We ran HSE06 on NaMnO2 in Pmmn and found that its calculated least direct gap is 3.65 eV and its density is 4.23 g/cm³. In experiments on it, the density is 4.2 g/cm³ (β).
We ran r2SCAN on CsCrTe2 in R3m and found that its calculated least direct gap is 1.28 eV.